PBEsol on HSE06 geometries run on monoclinic gallium oxide, Sn-Li pair (Sn_Ga–Li_Ga), charge +1, spin 1, on the Ga site with 4 O at a mean 1.84 Å and the Ga site with 6 O at a mean 2.00 Å, about Cs symmetry, nucleus: Sn with 6 O at 2.01 to 2.12 Å, part of the defect, 4.49 Å from the atom with the most spin (remark: the isotropic part lacks core polarization) finished: isotropic ¹¹⁹Sn hyperfine coupling constant A_iso = 5.25 MHz, axial component b of the tin-119 hyperfine tensor (A∥ = A_iso + 2b) = -0.14 MHz
HISS run on m-zirconia, Tc-on-Zr substitution (Tc_Zr), N↑ − N↓ equivalent to 1 μB at q = +2 and 2 μB at q = +1 finished: offset ΔQ of the potential energy curve minima for charge states +2 and +1 = 2.20 amu^½ Å, max. atomic displacement, +2/+1 = 0.14 Å
r2SCAN + transition-state theory with a kT/h prefactor run on near-interfacial V_O in an amorphous HfO2/SiO2 bilayer, both layers amorphous, 1.4 Å into the amorphous SiO2 from interface 2, total charge +1, reaction: H in the O vacancy → the vacancy + H on a nearby anion (remark: one path at one site in one model; an end point may not be fully relaxed; may include a change elsewhere in the stack; more than one step, with one saddle converged; not checked against measurements) finished: zero-point-corrected log10 of the reverse reaction rate in s⁻¹ at 125 °C = -11.0, zero-point-corrected log10 of the reverse reaction rate in s⁻¹ at 400 °C = -1.0
DFT-r2SCAN run on amorphous Ga-Zn oxide (Ga:Zn = 5:1), Ga atom (bonded to 4 O; 2.98 Å from the defect) at an O vacancy (charge 0; the missing O was bonded to 3 Ga; nearest metals Ga at 1.3 Å, Ga at 1.4 Å, Ga at 3.0 Å, Ga at 3.2 Å and Ga at 3.5 Å) (remark: such values missed their lab check; a learned potential made the glass; includes a lasting rearrangement of the glass) finished: ⁷¹Ga quadrupole coupling constant (C_Q) = 15.9 MHz, ηQ = 0.54
r2SCAN+rVV10 run on NiCl2(10-14) carrying one additional NiCl2 formula unit, reaction Ni* + 2 Cl* + H(Me2amd)(g) → NiCl(Me2amd)(g) + HCl(g) (Me2amd = N,N'-dimethylacetamidinate) at the added Ni atom (originally bonded to 4 Cl), surface unit cell of 1.44 nm² (remark: this method missed its lab check on which materials etch) finished: overall ΔE per removed atom = 1.53 eV
r2SCAN-D4//rev-vdW-DF2 run on solid Y(ptac)3(bipy), hypothetical molecular crystal isostructural with its erbium counterpart, space group P-1, 2 formula units per primitive cell (remark: the same calculation in rev-vdW-DF2 missed its lab check on differences between like compounds) finished: magnitude of the static lattice energy (vibrations neglected) = 192.5 kJ/mol, Δ_subH at 298 K (approximated by static Δ_subE − 2RT) = 187.6 kJ/mol, D4 dispersion correction to the static sublimation energy = 115.8 kJ/mol
HSE06 on r2SCAN geometries run on a-In–Ga–Zn–O with cation ratio In:Ga:Zn = 1:3:6, O atom (bonded to 2 Ga and 1 Zn; 3.71 Å from the defect) at an O vacancy (charge +2; the missing O was bonded to 1 Ga and 3 Zn; nearest metals Zn at 2.2 Å, Ga at 2.3 Å, Zn at 2.5 Å, Zn at 2.6 Å and Ga at 3.1 Å) (remark: such values missed their lab check; a learned potential made the glass; includes a lasting rearrangement of the glass) finished: ¹⁷O quadrupole coupling constant (C_Q) = 5.74 MHz
LAK on r2SCAN geometries run on amorphous In-Ga-Zn oxide (In:Ga:Zn = 5:1:3), O atom (bonded to 3 In; 3.43 Å from the defect) at an O vacancy holding two H (charge +2; as one H on metal and a hydroxyl; the missing O was bonded to 2 In, 1 Ga and 1 Zn; nearest metals In at 2.2 Å, Zn at 2.2 Å, In at 2.3 Å, Ga at 2.3 Å and In at 3.4 Å) (remark: such values missed their lab check; a learned potential made the glass) finished: ¹⁷O quadrupole coupling constant (C_Q) = 3.92 MHz
DFT-HSE06 run on BN (boron nitride) in F-43m, H-O pair (H_i–O_N), charge +1, spin 1/2, about C3v symmetry, nucleus: H with 1 O at 1.14 Å and 1 B at 1.22 Å, part of the defect and with the most spin (remark: this charge is never the stable one) finished: smallest-magnitude principal value of the ¹H hyperfine tensor = 378 MHz, median-magnitude eigenvalue of A(¹H) = 378 MHz, strongest principal component of the ¹H hyperfine interaction = 537 MHz
r2SCAN+rVV10//rev-vdW-DF2 run on RhCl3 on H-precovered Rh(111) (11.9 H/nm²), 1.01 nm² surface supercell (remark: the same calculation in rev-vdW-DF2 missed its lab check on clean surfaces; the slab's lower magnetic state isn't used) finished: adsorbate binding energy (negative = attractive) = -4.06 eV
rev-vdW-DF2//r2SCAN+rVV10 run on initially bare CoSi2(111), ending in a Si-Co-Si trilayer, after adsorbing 12.8 N per nm², reaction 1/2 N2(g) → N(surface), 1.10 nm² cell (remark: not checked against measurements; a rebuilt layer, which a real surface needn't reach) finished: cumulative average reaction energy up to this coverage, starting from zero = -1.26 eV, coverage-averaged reaction energy, 8.2 nm⁻² → this coverage = -1.80 eV
PBEsol ΔSCF on r2SCAN geometries run on monoclinic HfO2(010) between TiN(001) electrodes with 7.5 more O per nm², added Al atom (bonded to 1 O at 1.83 Å and 4 N at 2.06 to 2.17 Å; in the electrode's outer plane) at Al on Ti's site (in the electrode's outer plane) in a stack (remark: atoms' shifts narrowly missed their lab check; one small model of the interface; the oxide's binding energies are probably too high) finished: Al 2p BE (vs. EF, calibrated to one measured line) = 74.45 eV
HSE06 on r2SCAN geometries run on a-In–Ga–Zn–O with cation ratio In:Ga:Zn = 2:1:3, O atom (bonded to 1 In and 3 Zn; 2.60 Å from the defect) at interstitial H (charge -1; as H on metal; nearest metals Zn at 1.7 Å, In at 1.8 Å, Zn at 2.7 Å, Zn at 2.8 Å and Zn at 3.0 Å) (remark: such values missed their lab check; a learned potential made the glass; usually not the lowest form at this charge; includes a lasting rearrangement of the glass) finished: ¹⁷O quadrupole coupling constant (C_Q) = -2.06 MHz
RPBE//rev-vdW-DF2 run on the reaction MoCp2Cl2* + O* → MoCpCl2* + cyclo[CH(O)CHCHCHCH]* on Mo(110) precovered with 9.1 O per nm², 1.75 nm² cell (remark: the barrier may be far too high, as the path may not begin at the reactant's lowest pose; the clean surface was searched harder than the layer; only an estimate, as no saddle converged; it binds differently on the clean surface; the clean surface's cell may differ in width; the clean surface's value is doubtful) finished: coverage-induced shift of the transition-state energy from its clean-surface value, both relative to the gas phase = 2.05 eV
r2SCAN on r2SCAN+rVV10 geometries run on Ta2O5 in the amorphous state, reaction Ta-O + CH3OH → Ta-OCH3 + H-O of one molecule with one Ta-O bond, minimum over the sampled bonds of this type (remark: the same calculation in r2SCAN+rVV10 missed its lab check on reaction energies; a learned potential made the glass; the search is unsure in glasses with a metal; the attacked bond doesn't fully break) finished: reaction energy relative to the gas-phase molecule and the pristine glass (negative = exothermic) = -0.26 eV
rev-vdW-DF2//r2SCAN+rVV10 run on low-cristobalite SiO2(101) carrying 4.9 single (Q³) SiOH groups per 100 Å², reaction Si-O-H* + SiMe3(NMe2) → Si-O-SiMe3* + HNMe2 (next cycle's ligand exchange; following O-H* + SiCl4 → O-SiCl3* + HCl and then O-SiCl3* + H2O → O-SiCl2(OH)* + HCl and then O-SiCl2(OH)* + H2O → O-SiCl(OH)2* + HCl and then O-SiCl(OH)2* + H2O → O-Si(OH)3* + HCl; the grafted Si is bonded to one O of the surface), 1.63 nm² surface cell (remark: r2SCAN+rVV10 missed its lab check on barriers; a barrierless path may exist) finished: transition-state energy above the adsorbed reactants = 0.70 eV, relative energy of the TS (separated reactants = 0) = -0.24 eV, Ea,rev (from adsorbed products) = 0.98 eV
r2SCAN+rVV10 run on ordered GeSe0.75S0.25 in P-1, O in an interstitial position (O_i), ordered alloy finished: Q_Bader(O), q = 0 = -1.26 e, Q_Bader(O), q = -2 = -1.30 e
DFT-r2SCAN run on hexagonal lanthanum oxide, Fe-on-La substitution (Fe_La), N↑ − N↓ equivalent to 7 μB at q = +2 and 6 μB at q = +1 (remark: the spin is unsure; one vibration describes it poorly; from an extrapolated curve; such values missed their lab check) finished: dimensionless Huang–Rhys coupling constant S for the defect relaxing in charge state +2 from its charge +1 geometry = 31
DFT-r2SCAN run on Mn substituting for Ti at the coincidence interface of C54 TiSi2(001) with Ti-terminated TiN(111), lowest-energy site, 1.38 nm² per solute atom, 7:19 surface-cell supercell match, 4.2° in-plane twist, strain of -3.1% and -3.6% applied to TiN, a < b < c (remark: an idealized interface, with no sites tried inside the TiN; the host has moments that may be an artifact; the interface was relaxed in a higher electronic state) finished: shortest Mn-Si distance from the solute = 2.36 Å, shortest Mn-Ti distance from the solute = 2.87 Å, Bader charge of the Mn solute = -0.06 e, Hirshfeld magnetic moment of the Mn solute = 2.14 Bohr magnetons, site volume of the Mn solute from Voronoi tessellation = 13.7 Å^3
r2SCAN on r2SCAN+rVV10 geometries run on hydroxylated α-Al2O3(0001), with 15.3 bridging OH per nm², intact adsorbed InI3, coverage 0.73 per nm² finished: vacuum level with the adsorbate relative to that of the adsorbate-free surface = 1.78 eV
HSE06-D3(BJ)//r2SCAN+rVV10 run on bare diamond(100), with symmetric dimers (2×1), etch step CF4(g) → CF3 (on 1 C) + F (on 1 C) (CF4 breaking its C-F bond), 1.01 nm² cell (remark: not checked against measurements; r2SCAN+rVV10's magnetism here may be an artefact) finished: intrinsic activation barrier (referenced to the adsorbed reactants) = 2.31 eV, relative TS energy (separated reactants = 0) = 2.17 eV, activation energy of the reverse reaction = 4.26 eV, overall barrier height (largest energy of any state relative to any preceding state) = 2.31 eV
r2SCAN on r2SCAN+rVV10 geometries run on F-terminated monoclinic HfO2(001) (7.6 bridging F/nm²), F atom (bonded to Hf of the surface; F-surface Hf 2.01 Å) of reacted NF3 (split into NO (with O from the slab, with no bond to the surface) and 3 × F (on Hf)), coverage = 0.95/nm2 (remark: one of several forms of this termination; the surface is metastable, as it has a lower form; other products may be lower) finished: Bader atomic charge q(F) in the electronic ground state = -0.67 e, Bader charge on F in the core-hole state, including the charge of the hole = 0.01 e, ΔN_Bader of the adsorbate (core-hole state minus ground state, overestimates charge transfer) = 0.33
optB86b-vdW run on a parallel bilayer of GaSe-type AlSe on PtSe2 in AbC BccB stacking, sites lettered from the bottom, anions in capitals, strained to a common lattice (remark: not checked against measurements; sensitive to the choice of valence shells) finished: energy relative to AbC AbbA stacking = 4.42 meV per unit cell, perpendicular distance between facing atomic planes of neighbouring layers = 3.182 Å
rev-vdW-DF2 run on Ti in place of one N atom in the top plane of the TiN(100) surface, Ti relaxes off the site (remark: this method missed its lab check on pure metals; magnetic, but relaxed without spin; metastable, as the impurity lies lower away from the site) finished: defect formation energy of substitutional Ti at N site, referenced to elemental solid Ti and gaseous NH3 minus 3/2 H2 = 4.69 eV